DFT results

- Mg$_{3}$Ti$_{5}$C$_{2}$O$_{4}$ in P3m1, No. 156: r²SCAN density 4.36 g/cm³, cohesive energy 5.93 eV/atom, states at Fermi level 0.18 per eV per atom